Calculated properties

## adsorbed CH3C(CH2)(CH3)NH2 on β-phase Mo2N(001) with a mixed Mo–N termination
rev-vdW-DF2 results
remark: this method missed its lab check
formation energy (against CH4(g), NH3(g) and H2(g)): 1.28 eV

## gaseous Ni(OH)2⁺, quartet, cation of: dihydroxonickel
B2GP-PLYP-D3(BJ)//ωB97X-D3(BJ) results
remark: the doublet is spin-contaminated, so the true gap may differ much
electronic energy of the doublet relative to the quartet: 0.05 eV

## 1,2,4-triazole adsorbed on Si(100)-(2×1), with one OH and one H on each dimer, and every OH on the same side of the row, coverage 0.85 per nm², intact
rev-vdW-DF2//r2SCAN+rVV10 results
remark: not checked against measurements
adsorption energy (negative if bound): -0.84 eV

## gaseous La(OMe)2, name: dimethoxolanthanum
ωB97X-D3(BJ) results
Hirshfeld charge on the La atom: 0.66 e
Hirshfeld charge on each methoxo ligand: -0.33 e
Hirshfeld spin population on the La atom: 0.97
Hirshfeld spin population on each methoxo ligand: 0.01